According to HSE06, the (1 0 0) tetragonal NaBGeO$_4$ surface (I$\bar{4}$, No. 82) (12.1 Å thick film) has a mean nearest-neighbor separation of 1.613 Å, a slab thickness between the outermost nuclei of 11.63 Å and a smallest interatomic separation of 1.283 Å.

At the r²SCAN+D3(BJ) level, Mg6PtGa2 (P-62m) (remark: doubtful) shows an electronic DOS in a window of about ±0.2 eV centered on the Fermi energy of 0.318 states/eV per atom.

At the LDA level, rhombohedral Sn$_2$AuNi$_2$Sb$_2$ (R$\bar{3}$m, No. 166) shows a ΔH$_f$ of -0.11 eV per atom.

At the PET-MAD-S 1.6 (machine-learned potential) level, the (11$\bar{2}$0) rhombohedral AcNaPo$_2$ surface (R$\bar{3}$m, No. 166) (12.0 Å thick film) shows a surface energy σ of 0.61 J/m^2.

At the HSE06 level, a neutral In vacancy (next to 2 P and 2 Sb) in In6NPSb4 (Pmm2) (24-atom cell, from the pure elements) (remark: doubtful: it includes the strain energy of another functional's geometry) shows an energy of formation of 3.70 eV.

At the r²SCAN level, neutral Cu on the Zn site in tetragonal GaZnCu$_2$Te$_4$ (I$\bar{4}$2m, No. 121) (32-atom supercell) shows an electronic DOS in a window of about ±0.4 eV centered on the Fermi energy of 0.465 states/eV per atom.

At the r²SCAN level, a neutral La-on-Mg antisite in MgLa2Y (P4mm) (32-atom cell) shows a mean radial displacement of the defect's first coordination shell (positive outward) of 0.043 Å and a greatest distance moved by any host atom of 0.227 Å.

According to MS-PBEl, substitutional Cd on the Mg site (next to 4 Mg and 4 Zr) in cubic RhZrMg$_2$ (F$\bar{4}$3m, No. 216) (1 out of 16) (remark: doubtful: it includes the strain energy of another functional's geometry) has a substitutional energy of -0.36 eV.

According to r²SCAN, cubic InAuMg (F$\bar{4}$3m, No. 216) has a V/N of 22.4 Å³ per atom.

According to PET-MAD-S 1.6 (machine-learned potential), tetragonal Ir$_3$Ti$_2$Ca (P4/mmm, No. 123) has a V/N of 16.7 Å³ per atom.

According to HSE06, substitutional Fe on the Cr site in rhombohedral CrMo$_3$Hf$_2$ (R$\bar{3}$m, No. 166) (1 out of 4) has an electronic DOS in a window of about ±0.4 eV centered on the Fermi energy of 0.543 states/eV per atom, a spin polarization near the Fermi level of 10.84 %, a net magnetic moment of the simulation cell (spin only) of 6.312 Bohr magnetons and a max. atomic spin moment m$_s$ of 3.183 Bohr magnetons.

At the BLYP level, a neutral Br vacancy in a sheet of ScOBr (24-atom supercell) (remark: doubtful) shows a conduction band minimum below the vacuum level of 3.69 eV.

At the PBEsol level, NiAgCu2Al6 (P3m1) shows a single-crystal elastic constant C33 of 238.7 GPa, a single-crystal elastic constant C44 of 52.18 GPa, an isotropic Poisson ratio (VRH) of 0.295, a polycrystalline longitudinal sound velocity of 6.136 km s⁻¹, a speed of sound (shear waves, polycrystal) of 3.307 km s⁻¹ and a θ$_D$ from the mean sound velocity of 446.7 K.

According to r²SCAN, substitutional Ca on the La site in rhombohedral YLa$_3$O$_6$ (R$\bar{3}$, No. 148) (1 out of 12) has a lattice constant a of 10.11 Å, a c of 11.80 Å, a mean distance between the dopant and its 6 nearest neighbours of 2.446 Å and an atomic volume change ΔΩ/Ω$_0$ of -0.707 %.

According to PBEsol, substitutional Ga on the Zn site in rhombohedral Sn$_4$ZnRh$_2$ (R$\bar{3}$m, No. 166) (1 out of 4) has an electronic DOS in a window of about ±0.4 eV centered on the Fermi energy of 0.436 states/eV per atom.

At the SCAN level, neutral Rb on the Cs site in hexagonal ordered Cs$_{0.5}$Rb$_{0.5}$YSe$_2$ (P$\bar{6}$m2, No. 187) (32-atom supercell, referenced to the pure elements) (remark: doubtful: it includes the strain energy of another functional's geometry) shows an energy of formation of 0.04 eV.

At the HSE06 level, the (11$\bar{2}$0) rhombohedral FeLaO$_3$ surface (R$\bar{3}$c, No. 167) (5.4 Å thick film) (remark: doubtful) shows a conduction band minimum below the vacuum level of 3.39 eV.

At the LDA level, neutral Mo on the vanadium site in trigonal Ga$_2$Mo$_3$VC$_2$ (P3m1, No. 156) (32-atom supercell) shows an electronic DOS in a window of about ±0.4 eV centered on the Fermi energy of 0.603 states/eV per atom.

At the r²SCAN+D3(BJ)+SOC level, a neutral Ta vacancy in Ta3Mo5 (Im-3m) (32-atom cell, Ta-rich) shows an energy of formation of 5.22 eV.

At the PBEsol+U level, substitutional Gd on the U site in cubic USi$_3$ (Pm$\bar{3}$m, No. 221) (1 out of 8) shows an electronic DOS in a window of about ±0.4 eV centered on the Fermi energy of 0.808 states/eV per atom, a spin polarization near the Fermi level of -0.09 %, a net magnetic moment of the simulation cell (spin only) of 6.924 Bohr magnetons and a max. atomic spin moment m$_s$ of 6.996 Bohr magnetons.

At the r²SCAN level, substitutional Sb on the Ge site in hexagonal AlMo$_4$GeC$_2$ (P$\bar{6}$m2, No. 187) (1 out of 4) shows an electronic DOS in a window of about ±0.4 eV centered on the Fermi energy of 0.576 states/eV per atom.

At the LDA level, a neutral Bi vacancy in tetragonal Bi$_2$Pd$_4$Ba (P4$_2$/mnm, No. 136) (28-atom supercell) shows an electronic DOS in a window of about ±0.4 eV centered on the Fermi energy of 0.582 states/eV per atom.

According to PBEsol, substitutional Fe on the Co site (site 3 of 5) in trigonal Co$_5$Rh$_3$Ir$_2$ (P3m1, No. 156) (dopant: Fe, 6.67%) has an electronic DOS in a window of about ±0.4 eV centered on the Fermi energy of 1.240 states/eV per atom, a spin polarization near the Fermi level of -7.75 %, a net magnetic moment of the simulation cell (spin only) of 26.25 Bohr magnetons and a max. atomic spin moment m$_s$ of 2.592 Bohr magnetons.

At the r²SCAN+SOC level, the (0 1 0) monoclinic RuLaSi$_2$ surface (P2$_1$/m, No. 11) (4.1 Å thick film) shows a work function φ of 3.41 eV.

According to r²SCAN, the (010) surface of Bi3AsSe2 (C2/c) (20.7 Å film) has an electronic DOS in a window of about ±0.2 eV centered on the Fermi energy of 0.490 states/eV per atom.

At the LDA level, a neutral Pd vacancy (site 1 of 4) in tetragonal Sn$_2$Pd$_9$Hf (P4/mmm, No. 123) (24-atom supercell, referenced to the pure elements) (remark: doubtful: it includes the strain energy of another functional's geometry) shows an energy of formation of 2.61 eV.

According to r²SCAN+rVV10, the (110) surface of Ca2Nb2O7 (C2/m) (5.5 Å film) has a surface energy σ of 0.94 J/m^2.

At the r²SCAN50 level, substitutional Ti on the In site in chalcopyrite InAgS$_2$ (1 out of 10) shows a calculated occupied-unoccupied gap of 4.315 eV, a net magnetic moment of the simulation cell (spin only) of 1 Bohr magnetons and a max. atomic spin moment m$_s$ of 0.899 Bohr magnetons.

At the PBEsol level, substitutional Mg on the Fe site in cubic Ir$_3$Fe (Pm$\bar{3}$m, No. 221) (1 out of 8) (remark: doubtful: the cells may be in different spin or electronic states, so their differences needn't come from the stated change) shows a lattice constant a of 3.775 Å, a mean distance between the dopant and its 12 nearest neighbours of 2.719 Å and an atomic volume change ΔΩ/Ω$_0$ of 2.620 %.

According to HISS, the (11-20) surface of Sn3Ge4C (P3m1) (6.1 Å film) (remark: doubtful: it includes the strain energy of another functional's geometry) has a surface energy σ of 0.60 J/m^2.

According to MS2, cubic V$_6$GeAs (Pm$\bar{3}$, No. 200) (remark: doubtful: it includes the strain energy of another functional's geometry) has an energy relative to the composition-weighted average of V$_3$Ge and V$_3$As in their Pm$\bar{3}$n forms of -4.504 meV per atom.

At the r²SCAN level, the (11$\bar{2}$0) trigonal Sn$_6$Cu$_5$Au surface (P$\bar{3}$1m, No. 162) (7.2 Å thick film) shows a mean nearest-neighbor separation of 2.563 Å, a slab thickness between the outermost nuclei of 5.648 Å and a smallest interatomic separation of 2.507 Å.